the reaction Cu(P(CH3)3)(acac)* → Cu(acac)* + P(CH3)3* on Al-terminated θ-CuAl2(001), acac: acetylacetonate | rev-vdW-DF2 (remark: the barrier may be far too high, as the path may not begin at the reactant's lowest pose) | Cu-P distance in the transition state (breaking bond): 3.51 Å | magnitude of the transition state's imaginary frequency (rigid slab): 53 cm-1 | net Bader charge on the adsorbate in the transition state: -3.34 e | zero-point correction to the forward barrier: -0.03 eV